Calculated properties

rev-vdW-DF2 run on cyclo-CH(O)CHCH2CH2CHCH_ads at the Ir(111) surface finished: d_min(O–Ir), adsorbate O to surface Ir = 1.98 angstrom, d_min(C–Ir), adsorbate C to surface Ir = 2.13 angstrom, intramolecular O–C bond length of the adsorbed species = 1.41 angstrom, longest C-C bond length in the adsorbate = 1.54 angstrom, intramolecular C–H bond length of the adsorbed species = 1.14 angstrom